{"compound": "Y₂La₄C₃Se₃", "space_group": "C2/m, monoclinic", "method": "HISS", "calculated VBM–CBM gap [eV]": 0.67}
{"compound": "Al₃In₄As₄P₃", "space_group": "R3m, rhombohedral", "method": "PBEsol", "calculated VBM–CBM gap [eV]": 0.43}
{"compound": "C4S6", "space_group": "P21/c", "system": "-2% biaxial strain in the (010) plane", "method": "DD-RSH-CAM", "calculated VBM–CBM gap [eV]": 3.28}
{"compound": "Ga₃AlAu₄O₈", "space_group": "P1, triclinic", "method": "GW (G0W0@HSE06)", "calculated VBM–CBM gap [eV]": 1.60}
{"compound": "SnPtU", "space_group": "P6̄2m, hexagonal", "system": "under uniaxial strain of +1.5% in the [11̄00] direction", "method": "HSE06", "calculated VBM–CBM gap [eV]": 0.00}
{"compound": "Zn₃La₂Si", "space_group": "Fmmm, orthorhombic", "method": "optB88-vdW", "calculated VBM–CBM gap [eV]": 0.00}
{"compound": "Sc2In2GaN5", "space_group": "R3m", "system": "at 5 GPa", "method": "PBEsol", "calculated VBM–CBM gap [eV]": 1.71}
{"compound": "HgInAs", "space_group": "C2/m", "system": "+2.4% uniaxial strain along [001], other dimensions held", "method": "PBEsol", "calculated VBM–CBM gap [eV]": 0.00}
{"compound": "TaSe₂", "space_group": "R3̄m, rhombohedral", "method": "MS1", "calculated VBM–CBM gap [eV]": 0.00, "lab value": "TaSe2 (2H, P63/mmc): band gap = 0 eV (a metal, no gap)"}
{"compound": "Mn4GaAlN2", "space_group": "P-6m2", "method": "optPBE-vdW", "calculated VBM–CBM gap [eV]": 0.00}
{"compound": "Ca3C", "space_group": "Cmme", "method": "HISS", "calculated VBM–CBM gap [eV]": 0.00}
{"compound": "In₆N₃PAs₂", "space_group": "P3m1, trigonal", "system": "P3m1 configuration, 17% heteroatomic pairs", "method": "PBEsol", "calculated VBM–CBM gap [eV]": 0.00}
{"compound": "MgCoHf₂", "space_group": "F4̄3m, cubic", "method": "PBEsol", "calculated VBM–CBM gap [eV]": 0.00}
{"compound": "CS₂", "space_group": "Pbcn, orthorhombic", "system": "P = 2 GPa", "method": "HSE06+D3", "calculated VBM–CBM gap [eV]": 3.35}
{"compound": "ScGe₂SbTe₅", "space_group": "P3m1, trigonal", "system": "P = 2 GPa", "method": "HSE06", "calculated VBM–CBM gap [eV]": 0.53}
{"compound": "NiPdPtMn", "space_group": "P2/m, monoclinic", "method": "WC", "calculated VBM–CBM gap [eV]": 0.00}